{"formula": "zirconium germanide Zr5Ge4", "sg": "P6_3/mcm, hexagonal", "xc": "optPBE-vdW", "D(E) averaged from about 0.4 eV below to about 0.4 eV above E_F [states/eV per atom]": 0.539}
{"formula": "intermetallic IrSn4", "sg": "C2/m, monoclinic", "case": "neutral interstitial H (H(i)), 30 atoms/cell", "xc": "DFT (r2SCAN)", "D(E) averaged from about 0.4 eV below to about 0.4 eV above E_F [states/eV per atom]": 0.318}